Simulation summary

| compound | symmetry | theory | result |
|---|---|---|---|
| Nb2CS MAX phase | - | r²SCAN+rVV10 | K_0 204 GPa |
| HgSn3SbP | P21/m, no. 11 | r²SCAN+rVV10 | average volume per atom 27.0 Å^3/atom |